r2SCAN+rVV10 predicts that IrBi4Br2 in C2/m has an occupation n_5d per Ir atom of 8.0, an occupied Ir 5d band center relative to the Fermi level of -3.72 eV, an occupation n_6s per Bi atom of 1.9, an occupied Bi 6s band center relative to the Fermi level of -11.41 eV, an occupation n_6p per Bi atom of 2.8 and an occupied Bi 6p band center relative to the Fermi level of -3.70 eV.
r2SCAN+rVV10 predicts that Rb3I2Br in P-3m1 has an occupation n_4p per Rb atom of 6.0, an occupied Rb 4p band centre relative to the VBM of -9.37 eV, an occupation n_5p per I atom of 5.7, an occupied I 5p band centre relative to the VBM of -0.43 eV, an occupation n_4p per Br atom of 5.8 and an occupied Br 4p band centre relative to the VBM of -1.03 eV.
r2SCAN meta-GGA predicts that TiMn3 in Cm has an occupation n_3d per Ti atom of 2.9, an occupied Ti 3d band center relative to the Fermi level of -1.49 eV, an occupation n_3d per Mn atom of 5.7 and an occupied Mn 3d band center relative to the Fermi level of -2.75 eV.
r2SCAN meta-GGA predicts that Gd5Au2Sb in I4/mcm has an occupation n_5s per Sb atom of 1.5, an occupied Sb 5s band center relative to the Fermi level of -9.74 eV, an occupation n_5p per Sb atom of 3.8 and an occupied Sb 5p band center relative to the Fermi level of -2.97 eV.
r2SCAN meta-GGA gives TiTcGa in I4mm an occupation n_3d per Ti atom of 2.8, an occupied Ti 3d band centre relative to the VBM of -2.01 eV, an occupation n_4d per Tc atom of 6.3, an occupied Tc 4d band centre relative to the VBM of -2.13 eV, an occupation n_4s per Ga atom of 1.1 and an occupied Ga 4s band centre relative to the VBM of -7.17 eV.
r2SCAN meta-GGA predicts that YScRu2 in Fm-3m has an occupation n_4d per Y atom of 2.2, an occupied Y 4d band center relative to the Fermi level of -2.00 eV, an occupation n_3d per Sc atom of 1.7, an occupied Sc 3d band center relative to the Fermi level of -1.61 eV, an occupation n_4d per Ru atom of 7.5 and an occupied Ru 4d band center relative to the Fermi level of -1.53 eV.
r2SCAN+rVV10 gives C4H11N2O6P in P21 an occupation n_2p per C atom of 2.3, an occupied C 2p band centre relative to the VBM of -5.16 eV, an occupation n_1s per H atom of 0.6, an occupied H 1s band centre relative to the VBM of -5.55 eV, an occupation n_3p per P atom of 1.5 and an occupied P 3p band centre relative to the VBM of -5.04 eV.
r2SCAN meta-GGA predicts that Ti2InN in P63/mmc has an occupation n_2p per N atom of 4.1 and an occupied N 2p band center relative to the Fermi level of -5.67 eV.
r2SCAN meta-GGA gives La2Pt4AuGa3 in P-4m2 an occupation n_5d per La atom of 2.0, an occupied La 5d band center relative to the Fermi level of -3.05 eV, an occupation n_4f per La atom of 0.2, an occupied La 4f band center relative to the Fermi level of -2.26 eV, an occupation n_5d per Pt atom of 8.9 and an occupied Pt 5d band center relative to the Fermi level of -3.59 eV.
r2SCAN+rVV10 predicts that Ba4BiSbN in I4mm has an occupation n_5p per Ba atom of 6.0, an occupied Ba 5p band center relative to the Fermi level of -13.08 eV, an occupation n_6s per Bi atom of 1.8, an occupied Bi 6s band center relative to the Fermi level of -9.23 eV, an occupation n_6p per Bi atom of 4.7 and an occupied Bi 6p band center relative to the Fermi level of -0.66 eV.
r2SCAN meta-GGA predicts that Sc8Rh in I4/mmm has an occupation n_3d per Sc atom of 1.9, an occupied Sc 3d band center relative to the Fermi level of -1.07 eV, an occupation n_4d per Rh atom of 8.4 and an occupied Rh 4d band center relative to the Fermi level of -2.75 eV.
r2SCAN+rVV10 gives Ga(NH3)3F3 in P21/c an occupation n_4s per Ga atom of 0.6, an occupied Ga 4s band centre relative to the VBM of -5.46 eV, an occupation n_4p per Ga atom of 0.7, an occupied Ga 4p band centre relative to the VBM of -3.05 eV, an occupation n_2p per N atom of 4.3 and an occupied N 2p band centre relative to the VBM of -4.25 eV.
r2SCAN+rVV10 predicts that C10H8Ag3ClN2O4S2 in C2/c has an occupation n_3p per Cl atom of 1.4 and an occupied Cl 3p band centre relative to the VBM of -9.14 eV.
r2SCAN meta-GGA gives Ti4PSe5 in C2/m an occupation n_3d per Ti atom of 2.8, an occupied Ti 3d band center relative to the Fermi level of -2.83 eV, an occupation n_3p per P atom of 3.9, an occupied P 3p band center relative to the Fermi level of -4.35 eV, an occupation n_4p per Se atom of 4.5 and an occupied Se 4p band center relative to the Fermi level of -3.29 eV.
r2SCAN meta-GGA gives Au5In2Al in Cm an occupation n_5d per Au atom of 9.7, an occupied Au 5d band center relative to the Fermi level of -4.82 eV, an occupation n_5s per In atom of 1.3, an occupied In 5s band center relative to the Fermi level of -5.57 eV, an occupation n_5p per In atom of 2.2 and an occupied In 5p band center relative to the Fermi level of -3.91 eV.
r2SCAN+U predicts that CoCr2GeO6 in R3 has an occupation n_4p per Ge atom of 0.9, an occupied Ge 4p band centre relative to the VBM of -5.53 eV, an occupation n_2p per O atom of 5.0 and an occupied O 2p band centre relative to the VBM of -3.72 eV.